Calculated properties

| crystal | symmetry | method | calculated minimum direct band gap [eV] | calculated band-gap energy (incl. SOC) [eV] |
|---|---|---|---|---|
| Hg3In2S6 | R3 | r2SCAN+rVV10 | 0.91 | 0.88 |
| monoclinic Ba2CeTiO6 | C2/m, monoclinic | HSE06 | 4.08 | 3.92 |